DFT results

Q: What does MS-B86bl give for L12 NbRu3?
A: The density of states within about 0.4 eV of the Fermi level is 1.079 states/eV per atom.

Q: What does GGA-PBEsol give for neutral Se_{In} (next to 3 In and 3 Se) in rhombohedral In3Se2 in R-3m (supercell size: 35 atoms)?
A: The density of states within about 0.4 eV of the Fermi level is 0.352 states/eV per atom.

Q: What does HSEsol give for neutral V_{Ti} (8-fold site) in hexagonal Ti5Pt3 in P6_3/mcm (supercell size: 32 atoms)?
A: The density of states within about 0.4 eV of the Fermi level is 0.587 states/eV per atom.

Task: estimate the r²SCAN+rVV10 result for Ni substituting for Au (14-fold site) in CaY2Au3 in P4/mmm (1 in 12).
Answer: density of states within about 0.4 eV of the Fermi level 0.563 states/eV per atom

Task: estimate the HSE06 result for neutral Ar_{i} in hexagonal Mg15Sb in P-6m2 (supercell size: 48 atoms).
Answer: density of states within about 0.4 eV of the Fermi level 0.338 states/eV per atom

Task: estimate the r²SCAN result for neutral V_{Ge} in tetragonal Ni5GeAs in P4/mmm (supercell size: 28 atoms) (remark: doubtful: the average over energy may be far from the value at the Fermi level itself, and can even change the other way).
Answer: density of states within about 0.4 eV of the Fermi level 0.537 states/eV per atom

Q: What does LDA give for Hf4CN in I41md?
A: The density of states within about 0.4 eV of the Fermi level is 0.506 states/eV per atom.

Q: What does r²SCAN+rVV10 give for Ga_{Fe} in cubic BaFeO3 (on 1 of 7 sublattice sites)?
A: The density of states within about 0.4 eV of the Fermi level is 0.198 states/eV per atom, the spin polarisation near the Fermi level is 3.69 %, the net spin moment of the cell is 23.02 μB and the largest spin moment on one atom is 3.147 μB.

Task: estimate the r²SCAN result for In substituting for Sn (site 3 of 4) in ZrMn6AlSn5 in P-6m2 (1 in 15).
Answer: density of states within about 0.4 eV of the Fermi level 0.521 states/eV per atom, spin polarisation near the Fermi level -21.60 % and largest spin moment on one atom 2.674 μB

Task: estimate the r²SCAN+rVV10 result for neutral V_{Ni} in tetragonal MnNi2Zn in P4/mmm (supercell size: 32 atoms).
Answer: density of states within about 0.4 eV of the Fermi level 0.360 states/eV per atom, spin polarisation near the Fermi level -12.13 %, net spin moment of the cell 39.17 μB and largest spin moment on one atom 3.877 μB

Q: What does r²SCAN give for neutral Al_{Pd} in tetragonal PdCuZnAl in P4mm (supercell size: 32 atoms)?
A: The density of states within about 0.4 eV of the Fermi level is 0.258 states/eV per atom.

Task: estimate the r²SCAN result for Sb substituting for Te (site 2 of 4) in TaWS2Te2 in P3m1 (1 in 12) (remark: doubtful: the average over energy may be far from the value at the Fermi level itself, and can even change the other way).
Answer: density of states within about 0.4 eV of the Fermi level 0.478 states/eV per atom

Task: estimate the HSE12s result for Ag_{Zn} in hexagonal Ti2TaZn6 in P6/mmm (on 1 of 18 sublattice sites).
Answer: density of states within about 0.4 eV of the Fermi level 0.503 states/eV per atom

Q: What does r²SCAN give for neutral V_{Y} in tetragonal Y2TiPd9 in P4/mmm (supercell size: 24 atoms)?
A: The density of states within about 0.4 eV of the Fermi level is 0.662 states/eV per atom.

Task: estimate the LDA result for MoPAs in C2/m.
Answer: density of states within about 0.4 eV of the Fermi level 0.329 states/eV per atom

Q: What does r²SCAN-L give for orthorhombic Zr2Cu3Al in Fmmm?
A: The density of states within about 0.4 eV of the Fermi level is 0.603 states/eV per atom.

Task: estimate the SCAN+rVV10 result for tetragonal MgLaSb2 in P4/nmm.
Answer: density of states within about 0.4 eV of the Fermi level 0.426 states/eV per atom

Task: estimate the rVV10 result for monoclinic ordered MoReS2.5TeSe0.5 in Pm.
Answer: density of states within about 0.4 eV of the Fermi level 0.433 states/eV per atom and energy of mixing from Mo2Re2S5Te3 and Mo2Re2S5Se3 in the Pm structure -6.017 meV/atom

Q: What does GGA-PBEsol give for triclinic Ti4V3C2N5 in P-1?
A: The density of states within about 0.4 eV of the Fermi level is 0.470 states/eV per atom.

Task: estimate the r²SCAN+SOC result for tetragonal K2NbCl6 in P4/mnc.
Answer: density of states within about 0.4 eV of the Fermi level 0.784 states/eV per atom

Task: estimate the HSE06 result for NiAuSnSb in P3m1.
Answer: density of states within about 0.4 eV of the Fermi level 0.310 states/eV per atom

Q: What does HSE06 give for neutral V_{Sr} (20-fold site) in monoclinic Sr3Pd8Au in C2/m (supercell size: 36 atoms)?
A: The density of states within about 0.4 eV of the Fermi level is 0.455 states/eV per atom.

Q: What does GGA-PBEsol give for Ga substituting for Si in Sr2AgGeSi2 in Fmmm (1 in 8)?
A: The density of states within about 0.4 eV of the Fermi level is 0.294 states/eV per atom.

Task: estimate the OFR2 result for Ti_{Zr} (next to 4 Mg and 8 Zr) in tetragonal ordered Mg0.5Zn0.5Zr2 in P4/mmm (on 1 of 16 sublattice sites).
Answer: density of states within about 0.4 eV of the Fermi level 0.969 states/eV per atom

Q: What does r²SCAN give for a neutral Y vacancy in Y2NiAl4Si2 in I4/mmm (36-atom cell)?
A: The density of states within about 0.4 eV of the Fermi level is 0.306 states/eV per atom.

Task: estimate the vdW-DF-C09 result for Rh_{Co} in tetragonal La5CoSn in P4/mmm (on 1 of 4 sublattice sites).
Answer: density of states within about 0.4 eV of the Fermi level 1.181 states/eV per atom

Task: estimate the HSE06 result for Lu_{Ru} in orthorhombic RuB2 (on 1 of 8 sublattice sites).
Answer: density of states within about 0.4 eV of the Fermi level 0.189 states/eV per atom

Q: What does LDA give for In4Bi2SeS7 in Cm?
A: The density of states within about 0.4 eV of the Fermi level is 0.256 states/eV per atom.

Q: What does r²SCAN give for Mo_{Ir} in hexagonal IrAl3 in P6_3/mmc (25% Mo substitution)?
A: The density of states within about 0.4 eV of the Fermi level is 0.234 states/eV per atom.

Q: What does GGA-PBEsol give for a neutral Pt vacancy (5-fold site) in Ca2ZrPt3Ge4 in P-4m2 (30-atom cell)?
A: The density of states within about 0.4 eV of the Fermi level is 0.459 states/eV per atom.

Task: estimate the r²SCAN-L result for Y_{La} in hexagonal LaAg2Al3 in P6/mmm (on 1 of 9 sublattice sites).
Answer: density of states within about 0.4 eV of the Fermi level 0.296 states/eV per atom

Task: estimate the r²SCAN+D4 result for Cl substituting for Se in La6As3TeSe2 in P-1 (1 in 6).
Answer: density of states within about 0.4 eV of the Fermi level 0.436 states/eV per atom